DFT results

the reaction CN* → C* + N* on Mo(110) precovered with 10.7 O per nm², 1.12 nm² cell; optB88-vdW//rev-vdW-DF2 (remark: the same calculation in rev-vdW-DF2 missed its lab check on clean surfaces' barriers; the layer has a lower arrangement that the search missed; the barrier may be far too high, as the path may not begin at the reactant's lowest pose; the surface itself rearranges; the layer rearranges into a higher form than its reference, and a lower one may exist); ETS − EIS, with the adsorbed reactant as initial state 1.48 eV; coverage-induced shift of the transition-state energy from its clean-surface value, both relative to the gas phase 0.91 eV
splitting of surface-bound BHN(C(CH3)(NCH3))(CH3) into surface-bound BN(C(CH3)(NCH3))(CH3) and one hydrogen adatom on the (0001) face of ruthenium; rev-vdW-DF2 (remark: this method missed its lab check); ETS − EIS, with the adsorbed reactant as initial state 0.24 eV